Simulation summary

MoTiZn2Zr2 [Cmmm, No. 65] was studied in SevenNet-0 (machine-learned potential), where its transverse speed of sound in a polycrystal equals 1.682 km/s and its elastic Debye temperature equals 218.1 K.
Within PET-OMAD-S (machine-learned potential), Al9Ir3MoPt3W8 [P1, No. 1] is found to have a transverse speed of sound in a polycrystal of 2.471 km/s and an elastic Debye temperature of 335.5 K.
Ag12Ba2Sr [Fmmm, No. 69] was studied in MACE-MPA-0 (machine-learned potential), where its transverse speed of sound in a polycrystal equals 1.032 km/s and its elastic Debye temperature equals 118.3 K.
Within PET-OMAD-S (machine-learned potential), CaGe4Mg2SrZn2 [C222, No. 21] is found to have a transverse speed of sound in a polycrystal of 2.395 km/s and an elastic Debye temperature of 289.6 K.
Within MACE-MPA-0 (machine-learned potential), MgPd3ScY [I4/mmm, No. 139] is found to have a transverse speed of sound in a polycrystal of 2.017 km/s and an elastic Debye temperature of 254.0 K.
Within GGA-PBEsol, Mn3TiV6Zr2 [Immm, No. 71] is found to have a transverse speed of sound in a polycrystal of 2.571 km/s and an elastic Debye temperature of 360.3 K.
Co2Ga4IrNi [R-3m, No. 166] was studied in GGA-PBEsol, where its transverse speed of sound in a polycrystal equals 2.381 km/s and its elastic Debye temperature equals 346.1 K.
CoNiPt2Zr4 [Pm, No. 6] was studied in MACE-MPA-0 (machine-learned potential), where its transverse speed of sound in a polycrystal equals 1.991 km/s and its elastic Debye temperature equals 254.4 K.
Au2NbV3 [Amm2, No. 38] was studied in r²SCAN, where its transverse speed of sound in a polycrystal equals 2.248 km/s and its elastic Debye temperature equals 303.1 K.
Within PET-OMat-S (machine-learned potential), Co2FeNi2Ru3 [Fmm2, No. 42] is found to have a transverse speed of sound in a polycrystal of 3.192 km/s and an elastic Debye temperature of 460.4 K.
Within PET-MAD-S 1.6 (machine-learned potential), La3RhZn3SnGe [P-6] is found to have a transverse speed of sound in a polycrystal of 2.115 km/s and an elastic Debye temperature of 246.4 K.
Within PET-MAD-S 1.6 (machine-learned potential), Cu4Hf2SSe5 [Pm, No. 6] is found to have a transverse speed of sound in a polycrystal of 1.804 km/s and an elastic Debye temperature of 216.6 K.
Al4CoIrRh [Amm2, No. 38] was studied in r²SCAN, where its transverse speed of sound in a polycrystal equals 3.424 km/s and its elastic Debye temperature equals 470.2 K.
Within PET-OMat-S (machine-learned potential), Cu2MoNi3Ru2 [Pmm2, No. 25] is found to have a transverse speed of sound in a polycrystal of 2.570 km/s and an elastic Debye temperature of 370.5 K.
Within PET-OMAD-S (machine-learned potential), Cd2Hg2MgZn5Se10 [Pm] is found to have a transverse speed of sound in a polycrystal of 1.822 km/s and an elastic Debye temperature of 208.1 K.
Within MACE-MPA-0 (machine-learned potential), PdTa4V [Amm2, No. 38] is found to have a transverse speed of sound in a polycrystal of 1.971 km/s and an elastic Debye temperature of 257.7 K.